First-principles data

r²SCAN run on amorphous InGaZnO4, metal with a share of the trapped electrons at interstitial H (charge -1; with two electrons trapped on metals) (remark: such values missed their lab check, which had only other elements; a learned potential made the glass; some sites may ionize in a larger cell; some sites aren't minima in HSE06; most sites include a lasting rearrangement of the glass; most sites are probably less stable than at charge +1) finished: average absolute ¹¹⁵In quadrupole coupling constant C_Q over 67 sites occupied by In = 267 MHz, smallest ¹¹⁵In NMR quadrupolar coupling magnitude C_Q among 67 sites where the atom in question is indium = 126 MHz, max. absolute ¹¹⁵In QCC (C_Q, 67 In sites) = 476 MHz, standard deviation (1σ) of the magnitude of the ¹¹⁵In quadrupolar coupling constant C_Q over 67 In sites = 83 MHz, average absolute ¹¹⁵In quadrupole coupling constant C_Q for the 3 sites where In is bonded to 2 O = 327 MHz, average absolute ¹¹⁵In quadrupole coupling constant C_Q for the 18 sites where In is bonded to 3 O = 303 MHz